{"formula": "LiZn5", "sg": "#189", "xc": "WC", "remark": "doubtful: it includes the strain energy of another functional's geometry", "alloy formation energy referenced to the P63/mmc phases of lithium and zinc [meV atom⁻¹]": -120.7}